Calculated properties

With r2SCAN+rVV10, we obtain for BaGd₂Se₄ (Pnma, no. 62) (T/K = 300) a lattice thermal conductivity of 2.2 W/(m K), an isotopically pure lattice thermal conductivity of 2.2 W/(m K), a lattice thermal conductivity in 100 nm grains of 1.6 W/(m K), a lattice thermal diffusivity of 1.6 mm²/s, an isochoric heat capacity of 1.37 MJ/(m³ K) and a heat capacity weighted anharmonic linewidth percent of frequency of 1.2. With DFT-r2SCAN, we obtain for SrSbF₅ (Pbcm, no. 57) a static dielectric constant of 8.8. With DFT-r2SCAN, we obtain for Pb₂TmSbO₆ (R3̄, no. 148) a formation energy of -2.10 eV/atom. Calculations on NaB(OH)₄ (sodium tetrahydroxyborate) (P2₁/c, no. 14) with DFT-HSE06 yield an electronic permittivity of 2.17, a refractive index of 1.47, a birefringence of 0.043, a reflectance below the gap of 0.037 and an electronic polarisability of 5.62 Å³ per formula unit. In experiments on NaB(OH)4 (P-1), the refractive index is 1.439 (at 589 nm, least principal value). Calculations on Sr₃Co₂O₅Cl₂ (Imm2, no. 44) with r2SCAN+U and HSE06 yield an elastic constant (C11) of 163 GPa, an elastic constant (C12) of 42.4 GPa, an elastic constant (C13) of 82.3 GPa, an elastic constant (C22) of 69.1 GPa, an elastic constant (C23) of 44.1 GPa and an elastic constant (C33) of 149 GPa. Calculations on Ca2ZrSe4 (Pbam) with r2SCAN+rVV10 yield a rms displacement along one axis at 0 K (Ca) of 0.056 Å, a rms displacement along one axis at 0 K (Zr) of 0.045 Å and a rms displacement along one axis at 0 K (Se) of 0.043 Å. With r2SCAN+U, we obtain for Ni(O₂)F (C222₁, no. 20) (T/K = 300) a frequency below which heat is carried (50%) of 73 cm-1 and a frequency below which heat is carried (90%) of 245 cm-1. Calculations on Zr₄ON₃ (Cmmm, no. 65) with DFT-r2SCAN (remark: without LO-TO splitting) yield a highest zone-center phonon frequency of 611 cm-1. Calculations on conduction electrons in SrCdGe (Pnma, no. 62) with HSE06+SOC yield a highest power factor over relaxation time (with a coefficient of at least 100 microvolt per K, 900 K) of 52 ×10¹⁰ W/(m K² s). Calculations on Mg₃MoO₆ (R3, no. 146) with DFT-r2SCAN yield a Frohlich mass (hole) of 2.8 m_e and a Frohlich mass (electron) of 2.8 m_e. Calculations on Sr3TbRhO6 (R-3c) (at 300 K) with DFT-r2SCAN yield a frequency below which heat is carried (50%) of 66 cm-1 and a frequency below which heat is carried (90%) of 163 cm-1. Calculations on conduction electrons in K₃SbSe₄ (potassium tetraselenoantimonate) (R3c, no. 161) with r2SCAN+SOC yield a Seebeck coefficient at 900 K (doping 1e+18 per cm³) of -626 μV/K, a Seebeck coefficient at 900 K (doping 1e+19 per cm³) of -428 μV/K, a Seebeck coefficient at 900 K (doping 1e+20 per cm³) of -239 μV/K and a Seebeck coefficient at 900 K (doping 1e+21 per cm³) of -84 μV/K.